Computed values

r2SCAN+rVV10 gives a rearranged configuration of a-Si3N4 with surface NH2 and NH after HCl adsorption at 1.7 molecules/nm² (cell area 1.16 nm²) (remark: a rebuilt layer, which a real surface needn't reach; from a provisional projection; one patch of a glass that a learned potential made) a ⟨ICOHP⟩ of H–N bonds, added H bound to 1 N of -9.13 eV and a mean hydrogen–nitrogen bond order (ICOBI) for added hydrogen bound to 1 N of 0.80.